DD-PBE0 on HSE06 geometries run on monoclinic HfO₂, V_Hf–V_O complex, charge -3, spin 1/2, on the O site with 3 Hf at a mean 2.08 Å, about C1 symmetry, nucleus: Hf with 6 O at 2.04 to 2.24 Å, 3.38 Å from the atom with the most spin finished: net spin on the atom (in its Voronoi cell) = 0.279 electrons
r2SCAN+rVV10 run on amorphous WO₃, OH coverage 4.1 nm⁻² (native WOx model), H2O adsorbed on a full inhibitor layer of butanethiol (bound by BuSH + OH* → C4H9S* + H2O; 4.1 per nm²), 1.46 nm² surface unit cell (remark: one patch of a glass that a learned potential made) finished: shortest distance from the molecule's H to the surface's O = 2.04 Å, shortest distance from the molecule's H to the surface's S = 2.54 Å, net Bader charge of the adsorbed molecule = -0.01 e
r2SCAN ΔSCF on r2SCAN+rVV10 geometries run on pristine rhodium (111) substrate, N atom (bonded to 2 H, and to 2 Rh of the surface) of intact adsorbed NH2, θ = 1.01 nm⁻² (remark: not checked against measurements) finished: core-level N 1s binding-energy shift (relative to N bonded to 3 H in gaseous NH3, after adding the adsorbate-free surface's work function) = -2.32 eV, initial-state part of the N 1s shift (relative to N bonded to 3 H in gaseous NH3, after adding the adsorbate-free surface's work function) = 2.47 eV, final-state (screening) part of the N 1s shift (relative to N bonded to 3 H in gaseous NH3, after adding the adsorbate-free surface's work function) = -4.79 eV
transition-state theory on r2SCAN+rVV10 run on H-passivated Si(100)-(2×1), each dimer atom bonded to one H, reaction Si-H* + Si2Cl6 → Si-Si(SiCl3)Cl2* + HCl (ligand exchange on a hydrogen-ended surface; SiCl3 = trichlorosilyl), surface cell area 1.18 nm² (remark: not checked against measurements) finished: log10 of the rate of crossing the barrier in s⁻¹ (from the gas at 1 Torr, per free site, 100 °C) = -18.7, log10 of the rate of crossing the barrier in s⁻¹ (from the gas at 1 Torr, per free site, 200 °C) = -14.6, log10 of the rate of crossing the barrier in s⁻¹ (from the gas at 1 Torr, per free site, 300 °C) = -11.8, log10 of the rate of crossing the barrier in s⁻¹ (from the gas at 1 Torr, per free site, 400 °C) = -9.9, log10 of the rate constant of crossing the barrier in s⁻¹ (from the adsorbed state, 100 °C) = -11.6, log10 of the rate constant of crossing the barrier in s⁻¹ (from the adsorbed state, 200 °C) = -6.4
r2SCAN ΔSCF on r2SCAN+rVV10 geometries run on α-cristobalite SiO2(101) with 4.9 single silanols per nm², surface O atom (bonded to Si, and to Zr of the adsorbate; 0.3 Å below the adsorbate-free surface's top heavy atom) beside the adsorbed product of the step O-Zr(C5H5)(NMe2)2* → O-ZrH(C5H5)(NMe2)* + MeN=CH2 (earlier: ZrCp(NMe2)3 binds at O-H and loses NMe2 as HNMe2), coverage 0.61 per nm² (remark: its lab check passed, but had no case like this; the product may have lower forms) finished: core-level O 1s binding energy (from the vacuum level of the adsorbate-free surface, calibrated to one measured line) = 536.73 eV, core-level O 1s binding-energy shift (relative to the substrate's own line) = -1.24 eV, initial-state part of the O 1s shift (relative to the substrate's own line) = -0.44 eV, final-state (screening) part of the O 1s shift (relative to the substrate's own line) = -0.80 eV
HSE06 on r2SCAN+rVV10 geometries run on Al₀.₇₅Sc₀.₂₅N in the zinc blende structure with compensating vacancy concentrations of 4.17% on the cation sublattice and 4.17% on the nitrogen sublattice, stress-free, Al₃₄Sc₁₂N₄₆ SQS supercell, one configuration (remark: this method missed its lab check) finished: calculated band gap (counting any defect levels) = 1.90 eV
harmonic transition-state theory on optB88-vdW//rev-vdW-DF2 run on *Ta(NH₂)F + *H → *Ta(NH₂) + *HF step over N-terminated ε-phase TaN(101̄1) (remark: the same calculation in rev-vdW-DF2 missed its lab check on barriers; freeing the products takes more than this barrier; a much lower path may exist; a reactant or product has no intact minimum) finished: log10 of the forward rate constant in s⁻¹ (200 °C, per site at unit coverages) = -22.4, log10 of the forward rate constant in s⁻¹ (300 °C, per site at unit coverages) = -16.0, log10 of the forward rate constant in s⁻¹ (400 °C, per site at unit coverages) = -11.5
non-spin-polarized r2SCAN+rVV10//rev-vdW-DF2 run on the reaction CH3N* → CH2N* + H* on RuAl(100) (remark: the same calculation in rev-vdW-DF2 missed its lab check; these minima needn't be the lowest) finished: forward barrier from the local minimum just before the transition state = 0.714 eV, reverse barrier from the local minimum just after the transition state = 0.250 eV
HSE06 on r2SCAN geometries run on amorphous multicomponent oxide with In, Ga and Zn cations in a mole ratio of 5:1:3, Zn atom (bonded to 4 O; 2.38 Å from the defect) at interstitial H (charge -1; as H on metal; nearest metals In at 2.0 Å, In at 2.0 Å, Zn at 2.4 Å, Zn at 2.8 Å and In at 3.6 Å) (remark: such values missed their lab check; a learned potential made the glass; usually not the lowest form at this charge) finished: quadrupole coupling C_Q of ⁶⁷Zn = 16.6 MHz
PBEsol on r2SCAN geometries run on MoP (P6̄m2, hexagonal), slip on (011̄0) with slip vector [0001] (remark: not checked against measurements) finished: unstable stacking fault energy (relaxed only along the normal) = 2132 mJ/m²
r2SCAN run on W (Im-3m), in shear on (001) along [100], other stresses relaxed finished: strain normal to the plane (at 1.4% shear strain) = 0.0 %, strain normal to the plane (at 3.5% shear strain) = 0.0 %, strain normal to the plane (at 7% shear strain) = 0.1 %, strain normal to the plane (at 10.5% shear strain) = 0.3 %, strain normal to the plane (at 14% shear strain) = 0.6 %, strain normal to the plane (at 17.5% shear strain) = 1.2 %
r2SCAN+rVV10 run on O₃ adsorbed on fluorinated anatase TiO₂(101), with 5.2 terminal F and 5.2 bridging F per nm², molecularly adsorbed at 0.86 per nm² (remark: not checked against measurements) finished: adsorption energy (negative if bound) = -0.24 eV
r2SCAN run on AlN, O_N–Hᵢ complex, charge 0, atom: Al with 1 H at 1.69 Å, 3 N at 1.89 to 1.94 Å and 1 O at 2.02 Å, 1.7 Å from the defect finished: Bader charge of Al (ground state) = 2.42 e, change in the Bader charge of Al (from the perfect crystal) = 0.02 e
PBE0-D3(BJ) run on the gas-phase reaction InMe2(SiCl3) → InMe2 + SiCl3 finished: In-Si distance to the leaving ligand in the reactant = 2.602 Å, total Wiberg-Mayer bond order to the leaving ligand = 0.82, relaxed force constant of the bond that breaks = 108 N/m, Bader charge on the leaving ligand in the reactant = -0.37 e, electronic dissociation energy to unrelaxed fragments = 279 kJ/mol
DD-PBE0 on HSE06 geometries run on GaN, Ga_N center, charge 0, spin 1, about C3v symmetry, nucleus: Ga with 4 N at 1.93 to 1.96 Å, 4.98 Å from the atom with the most spin, mean of 6 alike finished: quadrupole coupling eQVzz/h of ⁶⁹Ga = -5.75 MHz, net spin on the atom (in its Voronoi cell) = 0.009 electrons
r2SCAN+rVV10 run on polar orthorhombic (Pca21) ZrO2 with Gd on 12.5% of the cation sites and F on 6.25% of the anion sites, stress-free, one quasi-random Zr28Gd4O60F4 cell finished: mean Born effective charge of Gd = 4.05 e, mean Born effective charge of Zr = 5.31 e, mean Born effective charge of O = -2.64 e, mean Born effective charge of F = -1.55 e
HISS run on interstitial H near the interface of SiO2 on Si(110), 5.2 Å into the amorphous SiO2 from interface 2, bonded to 1 O at charge +1, bonded to 1 Si at charge -1, Fermi level at the VBM of Si, against H2 molecules (remark: one site in one model; a lower state of another sort isn't counted; not checked against measurements) finished: formation energy (charge 0) = 2.41 eV
LAK run on YOsB₂ (Pnma, orthorhombic), r2SCAN cell and atomic positions, with c > a > b finished: mean Fermi velocity = 2.42 ×10⁵ m/s
HSE06-D3(BJ)//r2SCAN+rVV10 run on amorphous Si₃N₄ with 4.3 NH₂ and 4.3 NH per 100 Å² of surface, reaction N-H* + SiH3(NSi2H6) → N-SiH3* + disilazane, 1.16 nm² surface unit cell (remark: r2SCAN+rVV10 missed its lab check on barriers; its edge-sharing tetrahedra may be unusually reactive; one patch of a glass that a learned potential made; the slab has a lower form) finished: activation barrier (from the adsorbed state) = 0.98 eV, transition-state energy (relative to the separated reactants) = 0.07 eV
r2SCAN+rVV10 run on bare Ge(001)-2×1, gain peak (mostly the Ge-H stretch of GeH bonded to three Ge) in the infrared difference spectrum (after less before, reacting groups only, field normal to the surface, 20 cm-1 line width) of the step Si2H6(g) → Si2H5* + H* (at neighbouring atoms of two dimers in one row (bare Ge and bare Ge)), 2.6 nm² supercell (remark: the product may have lower forms) finished: harmonic wavenumber = 2025 cm-1
rev-vdW-DF2 run on CHCHCHCHCH on Ru(101̄1) (remark: this method missed its lab check) finished: formation energy (against CH4(g) and H2(g)) = 3.21 eV
LAK with a full core hole on r2SCAN geometries run on amorphous InGaZnO4, O atom (neighbours Ga at 1.84 Å (which has 5 O), Zn at 1.97 Å (4 O), In at 2.10 Å (4 O)), defect-free, quenched sample 6, 1 eV broadening, energy scale calibrated to ZnO's measured peak (remark: such values missed their lab check; a learned potential made the glass) finished: onset of the O K-edge absorption (where the cross-section reaches 0.25 Mb) = 531.01 eV, centroid of the O K-edge absorption (over 528 to 548 eV) = 538.79 eV, peak energy of the O K-edge absorption (1st of 3 peaks) = 534.6 eV, peak energy of the O K-edge absorption (2nd of 3 peaks) = 538.9 eV, peak energy of the O K-edge absorption (3rd of 3 peaks) = 545.5 eV
rev-vdW-DF2 run on CH₃C(CH₂)NC(CH₃)NC(CH₂)CH₂ on Cu(111) finished: net Bader charge on the adsorbate = -0.68 e, work function change on adsorption (one adsorbate per 1.41 nm²) = -1.08 eV, highest harmonic wavenumber of the adsorbate = 3121 cm-1
r2SCAN run on amorphous In-Ga-Zn oxide (In:Ga:Zn = 1:3:6), O atom (bonded to 2 Ga and 1 Zn; 3.86 Å from the defect) at an O vacancy (charge +2; the missing O was bonded to 1 Ga and 3 Zn; nearest metals Zn at 2.2 Å, Ga at 2.5 Å, Zn at 2.6 Å, Zn at 2.7 Å and Zn at 3.4 Å) (remark: not checked against measurements; a learned potential made the glass; without the cell's charged background, about 0.2 eV higher per unit of positive charge; with the core hole its sign may differ) finished: initial-state O 1s binding-energy shift (relative to its element's mean in the defect-free film) = -0.34 eV, initial-state O 1s binding-energy shift (relative to the same atom without the defect) = -0.07 eV